## GaN(0001) with an Cl to top-Ga ratio of 3:4, one impact of a neutral 15 eV Ar atom, incident along the normal, aimed at a point 0.1 Å from the highest Ga atom, on a line that passes 1.78 Å from Cl 1.8 Å above the top and 1.85 Å from Cl 1.8 Å above the top, slab at 0 K
r²SCAN molecular dynamics results
remark: one trajectory, not a mean
kinetic energy of the remaining atoms at the end of the simulation (415 fs): 3.90 eV
net potential energy gained by the end of the 415 fs simulation: 5.60 eV
final energy loss to the surrounding solid through damping after 415 fs: 4.28 eV

## unfunctionalized TiN(100), ordered monolayer of the carboxylic acid C12H22O2 (R-COOH → RCOO* + ½ H2, R = undec-10-enyl), 3.2 molecules per nm², 2 per cell
optB88-vdW on rev-vdW-DF2 geometries results
remark: not checked against measurements; noisy by about 0.05 eV
WF of the uncoated surface: 3.19 eV

## O interstitial in amorphous InGaZnO<sub>4</sub>, at a site where it rests at charge 0 as a peroxide ion, with O bonded to Ga at 2.04 Å, Zn at 2.16 Å, In at 2.27 Å, and O bonded to Ga at 2.06 Å, Ga at 2.15 Å, In at 2.42 Å
DD-PBE0 results
remark: a learned potential made the glass; not checked against measurements, and a related check on crystals missed; a single hole may be bound too weakly; one site in one model; includes a lasting rearrangement of the glass; a lower form of another sort isn't counted
(−/2−) double acceptor level below the conduction band: 1.86 eV
(−/2−) double acceptor level above the valence band: 1.67 eV

## amorphous indium gallium zinc oxide with an atomic ratio of In:Ga:Zn = 2:1:3, O atom (bonded to 2 Ga and 1 Zn; 3.94 Å from the defect) at an O vacancy holding one H (charge -1; as H on metal; the missing O was bonded to 1 Ga and 3 Zn; nearest metals Ga at 1.8 Å, Zn at 1.9 Å, Zn at 2.5 Å, Zn at 2.9 Å and Zn at 3.3 Å)
HSE06 on r²SCAN geometries results
remark: such values missed their lab check; a learned potential made the glass; it may ionize in a larger cell; metals trap two of the electrons, and in HSE06 such forms are almost never as stable as charge +1
¹⁷O QCC (C_Q): 4.83 MHz

## Ga7AlAs8 (F-43m), Ta on Ga's site, an ordered alloy, on the 4a site with 4 As neighbours at a mean 2.46 Å
r²SCAN results
r<sub>min</sub>(Ta–As), charge state q = +1: 2.51 Å
off-center distance of the Ta dopant, charge state +1: 0.05 Å
r<sub>min</sub>(Ta–As), charge state q = 0: 2.52 Å
off-center distance of the Ta dopant, charge state 0: 0.03 Å

## AlN (wurtzite), Zn content 16.7% and Hf content 16.7% of cation sites, (0001) film at -1% biaxial strain, one quasi-random Al32Zn8Hf8N48 cell, uniform polarization reversal through the layered hexagonal structure
LDA results
remark: the same calculation in r2SCAN+rVV10 missed its lab check; real films switch at far lower fields
theoretical intrinsic coercivity from the steepest slope of the polarization-reversal path, forward: 30.4 MV/cm
intrinsic coercive field from the maximum slope of the switching path, backward: 30.4 MV/cm

## reaction 3 MoO2Br2(g) + 4 NH3(g) → Mo(s) + 2 MoOBr3(g) + 2 H2(g) + 2 N2(g) + 4 H2O(g)
RPBE//rev-vdW-DF2 results
remark: this method missed its lab check, putting depositions too far uphill
ΔE<sub>rxn</sub> (electronic): 4.02 eV
reaction Gibbs energy at 200 °C with all gaseous species at partial pressures of 1 bar: 1.45 eV
reaction Gibbs energy at 300 °C with all gaseous species at partial pressures of 1 bar: 1.02 eV
reaction Gibbs energy at 400 °C with all gaseous species at partial pressures of 1 bar: 0.58 eV

## complexation reaction [As(H<sub>2</sub>PO<sub>4</sub>)(OH)<sub>2</sub>] + H<sub>3</sub>PO<sub>4</sub> ⇌ [As(H<sub>2</sub>PO<sub>4</sub>)<sub>2</sub>(OH)] + H<sub>2</sub>O in aqueous medium, ligand, in any protonation state: phosphate
ωB97M-V/C-PCM//B3LYP-D4 with no outer waters results
remark: not checked against measurements, and ωB97M-V/SMD's mean absolute error on binding constants is 9.3 log units
decadic logarithm of K<sub>eq</sub> at 25 °C: 1.3